{"formula": "intermetallic ZrPd4In3", "sg": "P4/mmm, #123", "xc": "DFT-r2SCAN", "mean interband ε2 from 800 to 2500 nm": 25}
{"formula": "LaMgIr", "sg": "P-62m", "xc": "DFT-r2SCAN", "mean interband ε2 from 800 to 2500 nm": 47}